Relaxed structures from a DFT study of a Si vacancy near the interface of HfO2/SiO2 on Si(110)

They can include metastable forms and reference structures, such as a clean host or a free molecule. Learned potentials proposed many of the starting structures, and made any amorphous part.

A periodic cell (H4Hf34O130Si121, charge +2), relaxed in r2SCAN:
289
Lattice="10.8885 0 0 0 11.549 0 -0.6497 0.8591 35.8661" pbc="T T T"
Si 2.354 5.759 0.181
Si 7.99 5.901 0.267
Si 1.144 7.822 0.334
Si 6.655 7.858 0.267
Si 2.524 9.77 0.254
Si 7.839 9.929 0.315
Si 2.532 2.034 0.446
Si 6.725 3.864 0.362
Si 6.436 0.275 0.515
Si 8.052 1.936 0.545
Si 1.053 3.84 0.531
Si 1.191 0.108 0.598
Si 3.868 5.839 2.106
Si 5.257 7.777 2.202
Si 3.839 9.674 2.249
Si 5.3 3.942 2.286
Si 9.298 5.86 2.277
Si 10.685 7.798 2.301
Si 9.284 9.736 2.252
Si 5.125 0.083 2.404
Si 9.393 1.971 2.448
Si 3.87 2.053 2.381
Si 10.648 3.93 2.456
Si 10.728 11.594 2.509
Si 2.536 5.84 4.142
Si 6.615 3.928 4.233
Si 7.964 5.853 4.22
Si 6.569 7.75 4.178
Si 1.134 7.755 4.237
Si 2.52 9.65 4.232
Si 7.948 9.665 4.198
Si 6.589 11.593 4.242
Si 2.475 2.013 4.284
Si 7.938 1.972 4.29
Si 1.143 3.949 4.332
Si 1.19 11.584 4.386
Si 5.237 3.903 6.145
Si 3.855 5.817 6.124
Si 5.229 7.721 6.118
Si 9.297 9.653 6.139
Si 3.899 1.972 6.157
Si 9.315 1.964 6.216
Si 9.304 5.835 6.162
Si 10.689 7.733 6.181
Si 3.877 9.643 6.169
Si 5.222 11.574 6.159
Si 10.661 3.906 6.26
Si 10.668 11.576 6.266
Si 6.626 3.879 8.037
Si 7.91 9.603 8.05
Si 2.475 1.945 8.092
Si 2.523 5.783 8.104
Si 7.952 5.82 8.088
Si 1.166 7.721 8.105
Si 6.518 7.703 8.073
Si 2.522 9.638 8.115
Si 6.586 11.569 8.061
Si 7.958 1.94 8.155
Si 1.144 3.885 8.193
Si 1.155 11.542 8.181
Si 4.097 1.938 9.727
Si 9.293 9.618 9.931
Si 5.293 3.892 10.003
Si 9.388 5.779 9.959
Si 5.116 7.707 9.991
Si 10.698 7.71 10.017
Si 5.219 11.496 10.015
Si 9.376 1.905 10.061
Si 3.807 5.735 10.105
Si 3.748 9.645 10.133
Si 10.669 11.501 10.089
Si 10.7 3.838 10.161
Si 6.631 7.697 11.743
Si 6.8 3.85 11.818
Si 8.021 5.834 11.821
Si 7.946 9.645 11.838
Si 1.168 7.56 11.947
Si 6.579 11.57 11.905
Si 8.026 1.848 11.983
Si 2.499 5.65 12.128
Si 2.351 9.586 12.122
Si 0.879 3.799 12.314
Si 0.55 11.167 12.288
Si 1.492 1.636 13.18
Si 5.279 3.933 13.497
Si 9.547 9.705 13.558
Si 5.036 11.77 13.628
Si 3.722 2.141 13.728
Si 5.451 7.892 13.696
Si -0.186 7.707 13.822
Si 4.025 9.685 13.797
Si 4.099 5.889 13.892
Si 9.048 6.038 13.9
Si 8.857 2.23 14.169
Si 10.324 4.131 14.221
O 0.955 1.392 14.767
O 6.545 8.423 14.803
H 5.779 0.472 14.864
H 8.031 6.221 14.969
O 5.714 3.776 15.123
O 8.821 9.693 15.054
O 3.418 2.649 15.303
O 0.625 7.847 15.268
O 8.163 1.51 15.413
O 3.634 5.345 15.396
O 3.923 9.369 15.425
O 0.56 10.445 15.548
O 0.304 4.331 15.596
Si 7.404 9.335 15.838
Si 4.267 3.909 15.949
Si 1.276 11.866 15.938
O 6.852 10.833 16.154
O 2.839 11.528 16.229
Si 0.709 9.036 16.369
Si 7.567 0.625 16.715
Si 3.361 10.07 16.764
Si 0.028 4.534 17.18
O 7.372 8.535 17.218
O 2.107 9.119 17.174
O 0.656 0.785 17.322
O 9.607 5.467 17.4
O 4.276 3.865 17.528
O 10.49 8.851 17.522
O 6.463 1.463 17.551
O 8.813 11.802 17.648
O -0.316 3.11 17.845
O 1.299 5.222 17.897
O 4.354 10.158 18.028
Si 0.556 1.908 18.458
O 7.158 6.01 18.513
Si 8.738 5.864 18.694
Si 10.478 8.311 19.049
Si 6.488 1.894 19.139
O 1.983 2.372 19.061
O 9.09 7.442 19.112
Hf 6.907 8.028 19.09
O 7.29 3.264 19.287
Hf 3.654 3.819 19.418
Si 1.373 5.814 19.445
O 0.791 7.329 19.441
Hf 9.144 11.272 19.533
O 4.836 8.09 19.56
Si 4.223 9.649 19.596
O -0.122 1.172 19.755
O 4.999 2.134 19.805
O 2.94 5.778 19.795
O 7.734 9.735 19.77
O 7.282 0.727 19.986
O 10.389 9.596 20.026
O 8.995 5.066 20.069
O 2.746 9.921 20.15
O 0.584 4.802 20.398
O 5.055 4.872 20.497
O 5.255 10.314 20.642
Hf 7.027 4.626 20.71
O 6.743 6.822 20.921
Hf 1.66 1.516 21.142
O 3.022 3.055 21.189
Hf 4.52 6.75 21.372
O 9.036 11.379 21.549
Hf 6.926 10.837 21.582
O 3.228 0.556 21.855
Hf 10.133 4.884 21.922
Hf 4.634 2.18 22.031
O 6.434 3.137 22.038
O 3.109 8.046 21.982
O 0.757 11.265 22.017
O 9.625 7.419 22.064
Hf 10.033 9.482 22.228
Hf 2.527 10.067 22.169
O 8.08 5.122 22.516
O 7.855 9.237 22.472
O 5.721 12.074 22.637
O 9.521 3.035 22.657
O 3.488 5.669 22.779
Hf 7.761 7.195 22.781
O 1.063 2.229 22.867
O 0.627 5.597 23.028
O 0.978 8.842 22.963
O 5.654 7.501 23.054
Hf 10.162 0.977 23.25
Hf 1.85 7.054 23.474
O 3.793 2.97 23.75
Hf 7.644 3.037 23.73
O 3.863 10.072 23.758
O 8.296 1.134 23.901
O 9.77 10.55 23.874
O 6.028 4.771 24.426
Hf 4.061 4.909 24.534
Hf 4.96 8.552 24.631
O 6.39 10.173 24.605
Hf 5.061 11.737 24.602
O 8.373 6.864 24.739
O 6.084 1.966 24.78
Hf 1.961 2.343 24.779
O 3.402 7.194 24.828
O 0.231 1.179 25.027
O 3.212 0.815 25.274
O 2.122 4.329 25.291
O 0.735 6.863 25.373
Hf 8.35 10.551 25.464
O 8.013 3.607 25.639
Hf 7.198 5.52 26.006
O 5.903 7.141 25.999
O 9.873 9.312 26.045
Hf 9.856 7.414 26.124
O 8.9 12.068 26.512
O 4.58 9.302 26.61
Hf 6.51 2.404 26.731
O 3.923 5.472 26.655
O 5.395 11.853 26.651
Hf 1.776 5.714 26.829
O 1.648 2.07 26.899
O 7.442 9.764 27.078
Hf -0.058 12.083 27.064
O 4.452 2.593 27.194
O 8.631 6.192 27.319
Hf 3.315 0.822 27.423
O 6.259 4.345 27.372
O 1.776 10.873 27.397
Hf 4.496 7.39 27.468
O 0.176 4.679 27.58
O 2.492 7.597 27.611
Hf 5.815 10.229 27.943
O -0.067 7.418 27.987
Hf 1.147 9.072 28.27
Hf 4.441 4.214 28.413
O -0.38 1.762 28.506
O 6.858 1.782 28.548
O 2.499 4.578 28.482
O -0.482 10.462 28.503
Hf 1.078 3.064 28.71
Hf 9.795 5.686 28.971
O 4.927 6.095 29.034
O 5.386 8.542 28.967
O 4.355 11.462 29.019
O 2.666 1.835 29.277
O 8.035 11.346 29.593
O 8.276 4.641 29.737
Si 9.482 10.648 29.829
Si 7.332 1.216 29.968
O 0.214 4.343 30.146
O 1.728 8.97 30.094
O 4.698 3.308 30.31
O 9.098 9.198 30.336
Hf 4.128 1.149 30.605
O 9.773 6.778 30.629
O 8.378 2.21 30.674
Hf 5.353 7.225 30.655
O 6.058 0.945 30.922
O -0.507 11.454 30.902
Si 8.184 3.769 31.087
O 7.223 7.48 31.084
Si 8.774 7.894 31.202
O 3.981 8.402 31.401
Si 2.387 8.485 31.506
O 0.405 2.298 31.655
Si 0.055 3.887 31.709
Si 5.193 4.05 31.713
O 4.808 5.592 31.729
O 6.792 3.918 31.893
O 1.792 7.035 31.93
Si -0.237 0.88 32.14
O 9.4 4.115 32.131
O 3.296 11.772 32.146
O 1.12 4.627 32.678
O 1.972 9.503 32.685
O 4.424 3.071 32.804
O 9.01 8.308 32.757
O 9.272 1.082 32.962
Si 2.271 11.02 33.144
O 0.853 11.79 33.141
Si 1.293 6.165 33.18
O -0.172 6.582 33.707
Si 9.56 7.624 34.083
Si 4.323 2.986 34.424
Si 8.905 1.053 34.515
O 2.271 6.346 34.494
O 2.73 10.905 34.724
O 2.78 2.98 34.925
O 8.391 6.817 34.873
O 8.078 11.238 34.861
O 4.997 1.613 34.993
O 8.105 2.402 34.958
O 5.075 4.327 34.973
H 5.081 8.677 34.961
O 10.2 8.768 35.046
O -0.61 1.076 35.331
H -0.568 4.529 35.28

A periodic cell (H4Hf34O130Si121, charge +2), relaxed in r2SCAN:
289
Lattice="10.8885 0 0 0 11.549 0 -0.6497 0.8591 35.8661" pbc="T T T"
Si 2.432 5.788 0.194
Si 8.064 5.936 0.338
Si 1.21 7.85 0.344
Si 6.753 7.911 0.328
Si 2.587 9.802 0.275
Si 6.805 3.9 0.411
Si 7.94 9.982 0.379
Si 2.62 2.072 0.53
Si 6.529 0.328 0.555
Si 8.149 1.987 0.585
Si 1.139 3.879 0.594
Si 1.276 0.151 0.657
Si 3.967 5.883 2.124
Si 5.346 7.831 2.25
Si 5.39 3.983 2.333
Si 9.383 5.903 2.341
Si 10.773 7.839 2.333
Si 3.922 9.726 2.27
Si 9.38 9.787 2.322
Si 5.216 0.129 2.438
Si 9.49 2.017 2.487
Si 3.957 2.099 2.461
Si 10.748 3.976 2.525
Si 10.828 0.092 2.594
Si 2.655 5.892 4.17
Si 6.664 7.812 4.23
Si 8.034 2.019 4.319
Si 6.7 3.97 4.283
Si 8.047 5.899 4.282
Si 1.251 7.799 4.254
Si 2.62 9.705 4.267
Si 8.046 9.727 4.268
Si 6.673 11.647 4.281
Si 2.595 2.059 4.391
Si 1.263 4 4.394
Si 1.296 11.641 4.492
Si 9.421 2.019 6.242
Si 5.338 3.944 6.201
Si 3.975 5.875 6.161
Si 9.423 5.89 6.201
Si -0.086 7.789 6.186
Si 5.343 7.796 6.183
Si 3.967 9.717 6.209
Si 9.432 9.704 6.199
Si 5.327 11.638 6.204
Si 3.97 2.021 6.302
Si -0.115 3.951 6.316
Si -0.11 11.638 6.416
Si 6.739 3.951 8.084
Si 2.597 5.847 8.105
Si 8.082 5.859 8.125
Si 1.253 7.782 8.117
Si 6.692 7.782 8.11
Si 8.099 9.695 8.13
Si 6.739 11.602 8.07
Si 8.084 1.991 8.165
Si 2.592 9.712 8.154
Si 2.602 2.004 8.271
Si 1.244 3.929 8.264
Si 1.243 11.639 8.417
Si 5.378 3.949 9.969
Si 9.459 5.815 10.034
Si 5.227 7.734 9.974
Si -0.122 7.755 10.014
Si 5.39 11.57 9.959
Si 4.111 1.982 10.075
Si 9.437 1.972 10.12
Si 3.89 5.787 10.07
Si 3.927 9.719 10.082
Si 9.45 9.703 10.084
Si -0.085 3.865 10.243
Si -0.074 11.598 10.538
Si 6.769 3.962 11.845
Si 6.676 7.757 11.763
Si 7.992 1.999 11.944
Si 8.057 5.892 11.884
Si 1.203 7.722 11.932
Si 8.047 9.647 11.933
Si 6.747 11.584 11.85
Si 2.521 9.627 11.993
Si 2.529 5.787 12.065
Si 3.902 1.93 12.401
Si 0.899 3.996 12.446
Si 10.609 11.8 13.152
Si 5.083 3.783 13.386
Si 5.126 11.823 13.462
Si 2.088 2.316 13.684
Si 5.424 7.849 13.679
Si 4.05 5.877 13.832
Si -0.116 7.738 13.847
Si 9.516 9.689 13.771
Si 4.065 9.775 13.752
Si 9.087 1.945 14.012
Si 9.092 6.083 13.951
O 1.223 0.832 14.231
Si 10.203 4.081 14.232
H 5.475 0.913 14.742
O 6.445 8.365 14.844
O 5.139 3.41 15.009
H 8.079 6.385 14.995
O 2.574 2.844 15.156
O 8.766 9.527 15.234
O 8.195 1.435 15.3
O 3.432 5.377 15.289
O 0.771 7.798 15.258
O 3.942 9.501 15.378
O 0.135 4.198 15.658
O 0.577 10.365 15.701
Si 3.751 3.837 15.794
Si 1.329 11.786 15.846
Si 7.266 9.32 15.87
O 6.729 10.857 15.966
Si 0.814 8.91 16.428
O 2.825 11.546 16.382
Si 7.545 0.599 16.569
O 0.56 1.195 16.838
Si 3.42 10.068 16.794
Si -0.167 4.495 17.21
O 2.229 9.035 17.19
O 9.4 5.42 17.343
O 7.148 8.601 17.283
O 3.846 3.73 17.364
O 6.49 1.462 17.46
O -0.295 8.656 17.549
O 8.726 11.638 17.547
O 1.079 5.258 17.893
O 10.397 3.137 18.012
O 4.404 10.151 18.06
Si 0.479 1.889 18.307
O 7.025 5.991 18.529
Si 8.607 5.843 18.671
O 1.899 2.29 18.97
Si 6.46 1.863 19.054
O 8.986 7.42 19.055
Hf 6.798 8.002 19.132
Si 10.421 8.211 19.093
O 7.246 3.238 19.26
Hf 3.586 3.748 19.341
O -0.116 0.936 19.497
Si 1.257 5.707 19.472
Hf 9.044 11.196 19.458
O 0.665 7.215 19.627
O 4.733 8.038 19.566
Si 4.175 9.613 19.614
O 4.955 2.108 19.697
O 2.838 5.676 19.74
O 7.656 9.683 19.818
O 7.214 0.68 19.913
O 10.304 9.538 19.998
O 8.919 5.07 20.051
O 2.684 9.901 20.113
O 0.517 4.639 20.408
O 4.981 4.831 20.437
Hf 6.948 4.591 20.689
O 5.196 10.235 20.694
O 6.657 6.783 20.936
Hf 1.58 1.438 21.045
O 2.937 2.989 21.09
Hf 4.448 6.702 21.366
O 8.985 11.365 21.492
Hf 6.883 10.822 21.588
O 3.156 12.066 21.782
Hf 10.056 4.816 21.9
Hf 4.551 2.153 21.966
O 6.354 3.107 22.01
O 9.535 7.418 22.036
O 3.039 8.009 21.959
O 0.686 11.222 21.96
Hf 2.46 10.027 22.143
Hf 9.964 9.461 22.198
O 8.01 5.086 22.497
O 7.786 9.228 22.501
O 9.444 2.986 22.636
O 5.641 12.069 22.605
O 1 2.173 22.785
O 3.409 5.625 22.751
Hf 7.697 7.165 22.781
O 0.909 8.811 22.939
O 0.531 5.58 23
O 5.579 7.462 23.049
Hf 10.1 0.945 23.214
Hf 1.771 7.02 23.453
O 3.736 2.937 23.683
Hf 7.561 3.001 23.712
O 3.779 10.048 23.738
O 9.726 10.538 23.844
O 8.216 1.083 23.856
O 5.975 4.733 24.414
Hf 4.009 4.884 24.51
Hf 4.885 8.531 24.613
O 6.304 10.161 24.58
Hf 4.984 11.727 24.567
Hf 1.891 2.321 24.722
O 8.325 6.816 24.726
O 6.031 1.938 24.777
O 3.339 7.146 24.802
O 0.17 1.176 24.988
O 3.138 0.812 25.235
O 2.078 4.303 25.25
O 0.682 6.843 25.358
Hf 8.281 10.552 25.423
O 7.961 3.576 25.615
Hf 7.153 5.491 25.999
O 5.854 7.116 25.976
O 9.772 9.287 26.002
Hf 9.801 7.395 26.115
O 8.859 12.06 26.475
O 3.89 5.437 26.633
O 4.51 9.264 26.588
O 5.296 11.828 26.62
Hf 6.466 2.377 26.725
Hf 1.745 5.691 26.798
O 1.593 2.063 26.866
Hf -0.109 12.076 27.041
O 7.372 9.799 27.053
O 4.417 2.577 27.192
O 8.584 6.173 27.31
Hf 3.257 0.817 27.396
O 6.229 4.313 27.377
O 1.735 10.858 27.367
Hf 4.455 7.356 27.454
O 0.14 4.684 27.564
O 2.446 7.563 27.597
Hf 5.734 10.215 27.911
O -0.129 7.442 27.98
Hf 1.121 9.061 28.27
Hf 4.403 4.193 28.419
O 6.842 1.706 28.518
O -0.426 1.758 28.482
O 2.464 4.563 28.457
O -0.5 10.464 28.496
Hf 1.036 3.055 28.692
O 5.349 8.52 28.936
Hf 9.767 5.688 28.968
O 4.9 6.075 29.023
O 4.299 11.448 28.995
O 2.632 1.838 29.249
O 8.042 11.316 29.634
O 8.262 4.623 29.724
Si 9.502 10.651 29.851
Si 7.32 1.184 29.958
O 0.201 4.351 30.128
O 1.728 8.969 30.087
O 4.666 3.301 30.329
O 9.184 9.196 30.385
Hf 4.105 1.142 30.578
O 9.748 6.755 30.641
Hf 5.354 7.225 30.636
O 8.354 2.192 30.662
O 6.03 0.926 30.895
O -0.484 11.483 30.902
Si 8.179 3.752 31.077
O 7.22 7.532 31.059
Si 8.781 7.895 31.224
O 3.989 8.405 31.382
Si 2.395 8.492 31.502
O 0.431 2.313 31.633
Si 0.061 3.899 31.695
Si 5.19 4.051 31.724
O 4.82 5.599 31.716
O 6.791 3.912 31.883
O 1.802 7.044 31.933
Si -0.204 0.901 32.145
O 9.402 4.099 32.114
O 3.31 11.78 32.136
O 1.128 4.638 32.663
O 1.994 9.515 32.682
O 9.002 8.28 32.788
O 4.446 3.111 32.854
O 9.328 1.121 32.998
Si 2.296 11.03 33.149
O 0.883 11.806 33.143
Si 1.316 6.17 33.186
O -0.145 6.582 33.719
Si 9.603 7.633 34.112
Si 4.396 3.028 34.477
O 2.306 6.352 34.492
Si 8.996 1.103 34.563
O 2.765 10.926 34.724
O 8.459 6.835 34.941
O 8.187 11.283 34.927
O 5.087 1.656 35.03
O 8.19 2.451 34.992
O 2.863 3.02 35.007
O 5.161 4.367 35.012
H 5.185 8.737 35.016
O -0.615 8.787 35.044
H -0.484 4.553 35.347
O -0.516 1.149 35.379

A periodic cell (H4Hf34O130Si121, charge +2), relaxed in r2SCAN:
289
Lattice="10.8885 0 0 0 11.549 0 -0.6497 0.8591 35.8661" pbc="T T T"
Si 2.373 5.807 0.216
Si 8.007 5.961 0.344
Si 6.687 7.929 0.334
Si 2.535 9.823 0.296
Si 6.75 3.921 0.421
Si 1.158 7.869 0.363
Si 7.874 10 0.379
Si 2.563 2.093 0.53
Si 6.472 0.344 0.587
Si 8.09 2.003 0.591
Si 1.078 3.896 0.602
Si 1.22 0.172 0.651
Si 3.898 5.905 2.143
Si 5.326 4.009 2.344
Si 5.278 7.853 2.259
Si 10.706 7.87 2.347
Si 3.861 9.75 2.304
Si 9.311 9.812 2.318
Si 9.32 5.928 2.352
Si 5.156 0.156 2.483
Si 9.419 2.036 2.5
Si 3.893 2.122 2.468
Si 10.674 3.997 2.524
Si 10.762 0.116 2.575
Si 2.561 5.921 4.179
Si 6.592 7.835 4.237
Si 6.603 0.121 4.346
Si 7.959 2.046 4.337
Si 6.633 4 4.299
Si 7.98 5.932 4.295
Si 1.168 7.835 4.285
Si 2.55 9.737 4.307
Si 7.971 9.753 4.262
Si 2.518 2.092 4.391
Si 1.177 4.023 4.397
Si 1.22 0.121 4.471
Si 5.257 3.982 6.21
Si 3.888 5.902 6.155
Si 9.331 5.927 6.237
Si 5.25 7.816 6.176
Si 10.716 7.831 6.231
Si 9.331 9.747 6.198
Si 9.334 2.045 6.263
Si 3.896 2.053 6.307
Si 10.682 3.988 6.314
Si 3.901 9.743 6.268
Si 5.251 11.675 6.286
Si 10.697 11.67 6.366
Si 6.644 3.982 8.109
Si 2.536 5.874 8.115
Si 6.557 7.824 8.119
Si 7.926 9.731 8.087
Si 7.989 2.047 8.197
Si 1.185 3.955 8.229
Si 7.985 5.915 8.169
Si 1.193 7.814 8.159
Si 2.53 9.755 8.227
Si 6.598 11.673 8.229
Si 2.526 2.02 8.259
Si 1.154 11.648 8.332
Si 5.298 3.956 10.018
Si 5.102 7.851 9.997
Si 9.3 9.698 9.968
Si 9.392 2.03 10.107
Si 9.416 5.85 10.065
Si 3.874 5.858 10.059
Si -0.178 7.821 10.066
Si 3.925 2.041 10.174
Si -0.094 3.928 10.212
Si 5.249 11.645 10.207
Si 3.752 9.822 10.271
Si 10.636 11.602 10.268
Si 6.593 7.705 11.739
Si 6.728 3.856 11.887
Si 7.978 5.837 11.891
Si 7.952 9.587 11.86
Si 8.093 1.967 12.035
Si 2.546 6.015 12.02
Si 1.181 7.871 12.001
Si 6.748 11.605 12.056
Si 3.129 2.63 12.343
Si 1.188 4.077 12.259
Si 2.316 9.947 12.323
Si 0.149 11.146 12.624
Si 4.984 3.895 13.369
Si 9.491 9.524 13.597
O -0.138 0.919 13.675
Si 5.412 7.889 13.684
Si 4.03 5.969 13.84
Si 9.172 5.88 13.879
Si -0.158 7.611 13.872
Si 4.081 9.764 13.943
Si 9.423 1.924 13.998
Si 5.667 11.482 14.133
Si 10.527 4.018 14.153
Si 2.426 1.663 14.357
H 5.201 1.225 14.691
O 6.558 8.329 14.802
O 5.169 3.494 14.984
H 8.245 5.993 15.04
O 8.805 9.692 15.124
O 8.444 1.446 15.267
O 3.421 5.433 15.306
O 0.714 7.73 15.295
O 2.729 2.816 15.45
O 0.33 4.295 15.629
O 4 9.463 15.576
O 0.844 10.321 15.601
O 6.698 11.002 15.573
Si 7.346 9.349 15.758
Si 3.865 3.958 15.874
Si 1.544 11.743 15.978
Si 0.868 8.885 16.408
Si 7.647 0.683 16.474
O 0.549 1.059 16.882
O 2.865 11.423 16.867
Si 3.446 9.912 17.012
Si -0.032 4.522 17.178
O 7.171 8.856 17.246
O 2.243 8.848 17.271
O 6.551 1.479 17.365
O 4.072 3.916 17.436
O 9.561 5.479 17.351
O -0.302 8.801 17.511
O 8.643 11.481 17.465
O 10.461 3.138 17.907
O 1.236 5.205 17.913
O 4.533 9.968 18.191
Si 0.492 1.872 18.289
O 7.096 6.071 18.372
Si 8.665 5.878 18.622
Si 6.464 1.86 18.999
O 1.91 2.282 18.956
O 9.011 7.467 19.006
Si 10.444 8.264 19.031
Hf 6.816 8.013 19.069
O 7.262 3.229 19.211
Hf 3.595 3.777 19.357
Hf 9.021 11.182 19.433
O -0.164 0.967 19.487
Si 1.306 5.75 19.471
O 0.697 7.255 19.515
O 4.961 2.103 19.638
O 4.77 7.944 19.639
Si 4.218 9.51 19.741
O 7.193 0.653 19.848
O 2.872 5.712 19.824
O 7.646 9.667 19.84
O 8.915 5.092 20.007
O 10.31 9.553 19.988
O 2.711 9.843 20.144
O 0.516 4.707 20.39
O 5.013 4.8 20.454
Hf 6.985 4.558 20.677
O 5.208 10.12 20.848
O 6.717 6.753 20.886
Hf 1.602 1.417 21.032
O 2.953 2.97 21.089
Hf 4.49 6.667 21.394
O 8.989 11.357 21.461
Hf 6.916 10.796 21.637
O 3.179 12.047 21.764
Hf 10.078 4.864 21.895
O 0.705 11.201 21.943
Hf 4.573 2.143 21.96
O 6.392 3.075 21.988
O 9.581 7.363 22.012
O 3.088 7.992 21.998
Hf 10.002 9.443 22.183
Hf 2.487 10.012 22.17
O 8.019 5.065 22.483
O 7.849 9.199 22.507
O 9.481 3.007 22.629
O 5.656 12.068 22.6
O 1.031 2.146 22.774
O 3.432 5.598 22.781
Hf 7.729 7.139 22.758
O 0.933 8.788 22.938
O 0.574 5.555 23.009
O 5.631 7.436 23.044
Hf 10.124 0.944 23.198
Hf 1.808 6.999 23.471
O 3.764 2.909 23.68
Hf 7.593 2.998 23.703
O 8.233 1.076 23.809
O 3.795 10.041 23.761
O 9.754 10.536 23.817
O 6 4.707 24.404
Hf 4.035 4.853 24.529
O 6.335 10.16 24.531
Hf 4.919 8.517 24.61
Hf 4.998 11.725 24.569
Hf 1.903 2.306 24.724
O 8.355 6.785 24.706
O 6.062 1.923 24.772
O 3.375 7.142 24.814
O 0.176 1.174 24.977
O 3.148 0.8 25.235
O 2.099 4.284 25.255
O 0.71 6.826 25.36
Hf 8.303 10.531 25.406
O 7.986 3.561 25.611
Hf 7.175 5.475 25.993
O 5.878 7.099 25.968
O 9.787 9.264 25.974
Hf 9.822 7.373 26.108
O 8.869 12.046 26.452
O 3.905 5.424 26.636
O 4.545 9.254 26.572
O 5.313 11.813 26.614
Hf 6.481 2.365 26.72
Hf 1.762 5.674 26.81
O 1.597 2.049 26.866
O 7.381 9.781 27.024
Hf -0.1 12.071 27.039
O 4.426 2.566 27.183
O 8.599 6.16 27.302
Hf 3.264 0.805 27.401
O 6.243 4.299 27.367
Hf 4.469 7.349 27.445
O 1.738 10.849 27.366
O 0.154 4.676 27.57
O 2.459 7.553 27.603
Hf 5.758 10.208 27.914
O -0.122 7.434 27.976
Hf 1.122 9.052 28.274
Hf 4.422 4.177 28.424
O 6.83 1.695 28.517
O -0.429 1.755 28.472
O 2.48 4.538 28.459
O -0.504 10.46 28.489
Hf 1.038 3.044 28.702
O 5.354 8.513 28.928
Hf 9.767 5.677 28.977
O 4.912 6.064 29.013
O 4.304 11.434 28.991
O 2.628 1.814 29.247
O 8.02 11.297 29.61
O 8.257 4.609 29.715
Si 9.487 10.642 29.841
Si 7.306 1.168 29.957
O 0.199 4.343 30.132
O 1.709 8.961 30.094
O 4.653 3.281 30.334
O 9.173 9.182 30.364
Hf 4.094 1.122 30.588
O 9.734 6.749 30.64
Hf 5.342 7.212 30.637
O 8.342 2.179 30.651
O 6.021 0.906 30.897
O -0.521 11.485 30.897
Si 8.165 3.739 31.071
O 7.208 7.523 31.051
Si 8.768 7.893 31.223
O 3.968 8.389 31.369
Si 2.375 8.483 31.512
O 0.407 2.306 31.636
Si 0.045 3.894 31.704
Si 5.172 4.036 31.733
O 4.807 5.585 31.706
O 6.774 3.896 31.872
O 1.773 7.041 31.946
O 9.382 4.093 32.106
O 3.284 11.778 32.145
Si -0.243 0.896 32.151
O 1.098 4.642 32.675
O 1.988 9.511 32.688
O 8.98 8.293 32.781
O 4.424 3.108 32.865
O 9.285 1.123 32.994
O 0.847 11.791 33.134
Si 1.273 6.176 33.205
Si 2.268 11.028 33.163
O -0.197 6.586 33.715
Si 9.561 7.647 34.12
Si 4.344 3.043 34.494
O 2.253 6.37 34.511
Si 8.943 1.112 34.562
O 2.72 10.932 34.739
O 8.403 6.864 34.941
O 8.123 11.297 34.924
O 8.139 2.46 34.999
O 2.804 3.049 35
O 5.109 4.386 35.016
H 5.12 8.749 35.021
O 10.237 8.801 35.044
O 5.016 1.671 35.066
H -0.536 4.574 35.346
O -0.558 1.152 35.354
